With rev-vdW-DF2, we obtain for the reaction AlH(EtCp)* → AlH* + (EtCp)* on Al-terminated Ni2Al3(10-11) a stretched Al-C bond length in the TS geometry (bond breaking) of 2.40 Å, an imaginary frequency of the transition state (magnitude, rigid slab) of 65 1/cm, a q_Bader(ads) at the TS of -1.16 e and a ΔZPE‡ (forward) of -0.11 eV.